DFT results

DFT (r2SCAN) run on SiC (F-43m), in shear on (110) along [1-10], other stresses relaxed finished: E_strain at shear strain γ = 42% = 708.5 meV atom⁻¹, E_strain at shear strain γ = 45.5% = 820.2 meV atom⁻¹, E_strain at shear strain γ = 49% = 936.8 meV atom⁻¹, E_strain at shear strain γ = 52.5% = 1057.6 meV atom⁻¹, E_strain at shear strain γ = 56% = 1177.3 meV atom⁻¹
DFT (r2SCAN) run on tetragonal titanium trialuminide (TiAl3) (I4/mmm, tetragonal), D0₂₂, (010)[100] shear, other stress components relaxed finished: E_strain at shear strain γ = 1.4% = 1.3 meV atom⁻¹, E_strain at shear strain γ = 3.5% = 8.3 meV atom⁻¹, E_strain at shear strain γ = 7% = 33.0 meV atom⁻¹, E_strain at shear strain γ = 10.5% = 72.6 meV atom⁻¹, E_strain at shear strain γ = 14% = 125.2 meV atom⁻¹, E_strain at shear strain γ = 17.5% = 188.0 meV atom⁻¹
DFT (r2SCAN) run on cubic boron phosphide (BP) (F-43m, cubic), [100] tensile deformation with full transverse and shear relaxation finished: E_strain at tensile strain ε = 1% = 1.2 meV atom⁻¹, E_strain at tensile strain ε = 2.5% = 7.7 meV atom⁻¹, E_strain at tensile strain ε = 5% = 30.3 meV atom⁻¹, E_strain at tensile strain ε = 7.5% = 67.5 meV atom⁻¹, E_strain at tensile strain ε = 10% = 118.4 meV atom⁻¹, E_strain at tensile strain ε = 12.5% = 182.2 meV atom⁻¹
DFT (r2SCAN) run on ZrN (Fm-3m), in tension along [111], other stresses relaxed (remark: past the first instability in r2SCAN) finished: E_strain at tensile strain ε = 50% = 2210.3 meV atom⁻¹
DFT (r2SCAN) run on hexagonal titanium disilicide (TiSi2) (P6222, hexagonal), C40 crystal, shear plane (0001), shear direction [-12-10], cell otherwise free to relax finished: E_strain at shear strain γ = 21% = 159.9 meV atom⁻¹, E_strain at shear strain γ = 24.5% = 208.2 meV atom⁻¹
DFT (r2SCAN) run on cubic tantalum carbide (TaC) (Fm-3m, cubic), shear plane (110), shear direction [1-10], remaining stresses zero (remark: past the first instability in r2SCAN) finished: E_strain at shear strain γ = 24.5% = 463.4 meV atom⁻¹
DFT (r2SCAN) run on tetragonal vanadium trialuminide (VAl3) (I4/mmm, tetragonal), tI8 D0₂₂, stretched along [110] under uniaxial stress finished: E_strain at tensile strain ε = 15% = 204.0 meV atom⁻¹, E_strain at tensile strain ε = 17.5% = 258.3 meV atom⁻¹, E_strain at tensile strain ε = 20% = 313.0 meV atom⁻¹, E_strain at tensile strain ε = 22.5% = 365.0 meV atom⁻¹
r²SCAN+rVV10 run on trigonal tin disulfide (SnS2) (P-3m1, trigonal), 1T, tensile strain along [0001] with all other stresses allowed to relax finished: E_strain at tensile strain ε = 10% = 11.8 meV atom⁻¹, E_strain at tensile strain ε = 11.2% = 14.1 meV atom⁻¹, E_strain at tensile strain ε = 12.5% = 16.3 meV atom⁻¹, E_strain at tensile strain ε = 15% = 20.7 meV atom⁻¹, E_strain at tensile strain ε = 17.5% = 25.0 meV atom⁻¹